Compound & Symmetry & Case & Method & Remark & ΔE_seg (site adjacent to the fault plane, nearest position, negative = segregation favored) [eV] & Segregation energy at the lowest-energy site near the fault (negative = bound) [eV] \\
\hline
Ru & No. 194 & V solute atom at an Ru lattice site near the I1 SF on (0001) & r2SCAN meta-GGA & not checked against measurements; the reference site may not be converged & -0.027 & -0.031 \\